{"compound": "α-cristobalite SiO2(101) with 4.9 single silanols per nm²", "system": "Cl atom (in Cl3HOV; bonded to V; accepting 2 H bonds from O) of the adsorbed product of the step O-H* + VOCl3 → O-VCl3(OH)*, coverage 0.61 per nm²", "method": "PBEsol ΔSCF on r²SCAN+rVV10 geometries", "remark": "not checked against measurements; the product may have lower forms", "core-level Cl 2p3/2 binding-energy shift (relative to Cl bonded to V in gaseous VOCl3) [eV]": -2.35}
{"compound": "clean, distorted cubic TaN(100) surface", "system": "Cl atom (bonded to Si, and to Ta of the surface; Cl-Si 2.50 Å, Cl-surface Ta 2.52 Å; one of 3 alike) of intact adsorbed Si2Cl6, adsorbate coverage of 0.65 per nm²", "method": "r²SCAN ΔSCF on r²SCAN+rVV10 geometries", "remark": "not checked against measurements; the thin slab distorts; the surface is metastable, as it has a lower form; partly dissociated, with a bond stretched by over 18%; the slab is probably too thin, so it may be 0.4 eV off", "core-level Cl 2p3/2 binding-energy shift (relative to Cl bonded to Si in gaseous Si2Cl6, after adding the adsorbate-free surface's work function) [eV]": -4.12, "initial-state part of the Cl 2p3/2 shift (relative to Cl bonded to Si in gaseous Si2Cl6, after adding the adsorbate-free surface's work function) [eV]": -1.58, "final-state (screening) part of the Cl 2p3/2 shift (relative to Cl bonded to Si in gaseous Si2Cl6, after adding the adsorbate-free surface's work function) [eV]": -2.54}
{"compound": "bare w-ZnO(10-10)", "system": "Cl atom (in ClF2; bonded to 2 F, and to O of the surface) of reacted ClF3 (split into ClF2 (on O and Zn) and F (on Zn)), adsorbate coverage of 0.75 per nm²", "method": "r²SCAN ΔSCF on r²SCAN+rVV10 geometries", "remark": "not checked against measurements; other products may be lower; less sure, as electrons probably drifted into a level that the hole pulls down; functionals disagree widely", "core-level Cl 2p3/2 binding-energy shift (relative to Cl bonded to 3 F in gaseous ClF3) [eV]": -4.27, "final-state (screening) part of the Cl 2p3/2 shift (relative to Cl bonded to 3 F in gaseous ClF3) [eV]": -3.63}
{"compound": "OH-terminated m-ZrO2(-111) (4.5 bridging OH nm⁻²)", "system": "Cl atom (bonded to B, and to Zr of the surface; one of 2 alike) of intact adsorbed BCl3, adsorbate coverage of 0.75 per nm²", "method": "PBEsol ΔSCF on r²SCAN+rVV10 geometries", "remark": "not checked against measurements; a bond of the surface opens", "core-level Cl 2p3/2 binding-energy shift (relative to Cl bonded to B in gaseous BCl3) [eV]": -2.39}
{"compound": "Ir(111), with a quarter layer of O in fcc hollows (2×2)", "system": "Cl atom (bonded to 2 Ir of the surface) of reacted SiMe2Cl2 (split into C2H6ClSi (on Ir and O) and Cl (on Ir)), coverage 0.98 per nm²", "method": "RPBE ΔSCF on r²SCAN+rVV10 geometries", "remark": "not checked against measurements; other products may be lower", "core-level Cl 2p3/2 binding-energy shift (relative to Cl bonded to Si in gaseous SiMe2Cl2, after adding the adsorbate-free surface's work function) [eV]": -2.03}
{"compound": "fluorine-terminated m-HfO2(001) with a bridging F density of 7.6 nm⁻²", "system": "Cl atom (bonded to Ti; Cl-Ti 2.17 Å) of intact adsorbed TiCl4, adsorbate coverage of 0.95 per nm²", "method": "r²SCAN ΔSCF on r²SCAN+rVV10 geometries", "remark": "not checked against measurements; one of several forms of this termination; the surface is metastable, as it has a lower form", "core-level Cl 2p3/2 binding-energy shift (relative to Cl bonded to Ti in gaseous TiCl4) [eV]": -1.25, "initial-state part of the Cl 2p3/2 shift (relative to Cl bonded to Ti in gaseous TiCl4) [eV]": -0.10, "final-state (screening) part of the Cl 2p3/2 shift (relative to Cl bonded to Ti in gaseous TiCl4) [eV]": -1.15}